First-principles data

a-InGaZnO₄ (cooling rate 3 K/ps), Ga atom (bonded to 4 O; 3.02 Å from the defect) at interstitial H (charge -1; as H on metal; nearest metals Zn at 1.7 Å, Ga at 1.8 Å, Ga at 3.0 Å, Zn at 3.3 Å and Ga at 3.3 Å) by HSE06 on r2SCAN geometries (remark: such values missed their lab check; a learned potential made the glass; usually not the lowest form at this charge; includes a lasting rearrangement of the glass) => quadrupole coupling C_Q of ⁷¹Ga 20.3 MHz
amorphous In-Ga oxide (In:Ga = 3:1), Ga atom (bonded to 4 O; 3.83 Å from the defect) at interstitial H (charge +1; as a hydroxyl; nearest metals In at 2.6 Å, In at 2.6 Å, Ga at 2.8 Å, In at 2.8 Å and In at 3.2 Å) by LAK on r2SCAN geometries (remark: such values missed their lab check; a learned potential made the glass; includes a lasting rearrangement of the glass) => quadrupole coupling C_Q of ⁷¹Ga -10.9 MHz
amorphous Ga2O3, Ga atom (bonded to 4 O at 1.85 to 1.91 Å), defect-free, quenched sample 3 by HSE06 on r2SCAN geometries (remark: such values missed their lab check; a learned potential made the glass) => quadrupole coupling C_Q of ⁷¹Ga 33.4 MHz
amorphous In-Ga-Zn oxide (In:Ga:Zn = 4:2:3), Ga atom (bonded to 4 O at 1.82 to 1.87 Å), defect-free, quenched sample 5 by r2SCAN meta-GGA (remark: such values missed their lab check; a learned potential made the glass) => quadrupole coupling C_Q of ⁷¹Ga 13.0 MHz, field-gradient asymmetry η 0.62
amorphous InGaZnO_x (In/Ga/Zn molar ratio 1/2/1), Ga atom (neighbours O at 1.86, 1.87, 1.87 and 1.88 Å; nearest metal Ga at 2.88 Å; 2.31 Å from the defect) at an O vacancy (charge +2; the missing O was bonded to 2 Ga and 1 Zn; nearest metals Zn at 2.2 Å, Ga at 2.3 Å, Ga at 2.3 Å, Ga at 3.0 Å and Ga at 3.2 Å) by r2SCAN meta-GGA (remark: such values missed their lab check; a learned potential made the glass) => quadrupole coupling C_Q of ⁷¹Ga 9.5 MHz, field-gradient asymmetry η 0.35
amorphous InGaZnO_x (In/Ga/Zn molar ratio 2/1/1), Ga atom (bonded to 4 O; 3.77 Å from the defect) at interstitial H (charge -1; as a hydroxyl; nearest metals Zn at 2.5 Å, Zn at 2.6 Å, In at 2.6 Å, In at 2.8 Å and Ga at 2.8 Å) by HSE06 on r2SCAN geometries (remark: such values missed their lab check; a learned potential made the glass; metals trap two of the electrons, and in HSE06 such forms are almost never as stable as charge +1; includes a lasting rearrangement of the glass) => quadrupole coupling C_Q of ⁷¹Ga 11.9 MHz
amorphous InGaZnO_x (In/Ga/Zn molar ratio 4/1/1), Ga atom (bonded to 5 O; 3.95 Å from the defect) at an O vacancy holding one H (charge +1; as H on metal; the missing O was bonded to 3 In and 1 Ga; nearest metals In at 2.1 Å, Ga at 2.2 Å, In at 2.3 Å, In at 2.7 Å and Zn at 3.0 Å) by LAK on r2SCAN geometries (remark: such values missed their lab check; a learned potential made the glass) => quadrupole coupling C_Q of ⁷¹Ga 10.1 MHz
amorphous InGaZnO_x (In/Ga/Zn molar ratio 3/2/1), Ga atom (bonded to 5 O; 3.95 Å from the defect) at interstitial H (charge +1; as a hydroxyl; nearest metals Ga at 2.4 Å, In at 2.6 Å, Zn at 2.6 Å, Ga at 2.8 Å and In at 3.1 Å) by LAK on r2SCAN geometries (remark: such values missed their lab check; a learned potential made the glass) => quadrupole coupling C_Q of ⁷¹Ga -12.4 MHz
amorphous In-Ga-Zn oxide (In:Ga:Zn = 1:3:2), Ga atom (bonded to 4 O at 1.84 to 1.93 Å), defect-free, quenched sample 2 by LAK on r2SCAN geometries (remark: such values missed their lab check; a learned potential made the glass) => quadrupole coupling C_Q of ⁷¹Ga 15.9 MHz
a-Ga-Zn-O (cation ratio Ga:Zn = 5:1), Ga atom (bonded to 5 O; 3.17 Å from the defect) at interstitial H (charge -1; as a hydroxyl; nearest metals Ga at 2.3 Å, Zn at 2.8 Å, Ga at 3.0 Å, Ga at 3.1 Å and Ga at 3.1 Å) by LAK on r2SCAN geometries (remark: such values missed their lab check; a learned potential made the glass; metals trap two of the electrons, and in HSE06 such forms are almost never as stable as charge +1) => quadrupole coupling C_Q of ⁷¹Ga 19.9 MHz
amorphous In-Ga-Zn oxide (In:Ga:Zn = 1:3:6), Ga atom (bonded to 4 O at 1.82 to 1.92 Å), defect-free, quenched sample 1 by r2SCAN meta-GGA (remark: such values missed their lab check; a learned potential made the glass) => quadrupole coupling C_Q of ⁷¹Ga 26.6 MHz, field-gradient asymmetry η 0.62
amorphous InGaZnO_x (In/Ga/Zn molar ratio 2/2/1), Ga atom (bonded to 5 O; 2.97 Å from the defect) at interstitial H (charge -1; as H on metal; nearest metals In at 2.0 Å, Ga at 2.1 Å, In at 2.2 Å, Ga at 2.6 Å and Ga at 3.0 Å) by LAK on r2SCAN geometries (remark: such values missed their lab check; a learned potential made the glass; usually not the lowest form at this charge; the sign means little, as η is near 1) => quadrupole coupling C_Q of ⁷¹Ga -7.1 MHz